DFT results

Task: estimate the DFT (PBEsol) result for Ra2TeF2 (100) (space group No. 139) (4.4 Å thin film).
Answer: electron affinity 1.69 eV

Q: What does r2SCAN meta-GGA give for MgBeZn2Te4 (11-20) (space group No. 156) (4.2 Å thin film)?
A: The electron affinity is 2.70 eV.

Q: What does r2SCAN+D3(BJ)-ATM give for Cd2HgTe3 (010) (space group No. 44) (20.7 Å thin film)?
A: The electron affinity is 4.25 eV.

Task: estimate the DFT (PBEsol) result for the (101) surface of La2Zr2O5Te2 (space group I4/mmm) (4.1 Å film).
Answer: electron affinity 3.00 eV